Formula & Space group & Theory & Remark & net magnetization [μB/atom] \\
\hline
Pr3GaO6 & Cmc21, no. 36 & r2SCAN+rVV10 & 4f moments left out & 0.00 \\
D03 TaW3 & - & DFT (r2SCAN) & - & 0.00 \\
BaMg3GeN4 & P-1, no. 2 & DFT (r2SCAN) & - & 0.00 \\
CuMgS3 & C2/c, no. 15 & DFT (r2SCAN) & - & 0.00 \\